AMSET without the carriers' screening of phonons (r²SCAN's bands fitted to HSE06's, with spin-orbit coupling) gives AgScTe2 in R-3m (temperature: 600, bands: hse06, carriers: electrons, doping: 19) a μ_e (AMSET, 600 K) of 9 cm²/Vs, a μ_e (AMSET, 600 K, second-best axis) of 9 cm²/Vs, a POP share of the total electron scattering rate at 600 K (pure crystal) of 93 %, an intrinsic electron–polar-phonon scattering rate at 600 K of 213.5 per ps, an AMSET-calculated mobility at 600 K for an electron concentration of 10¹⁹ cm⁻³ of 9 cm²/Vs and an electron conductivity σ_n at 600 K (10¹⁹ electrons/cm³, AMSET) of 15 S/cm.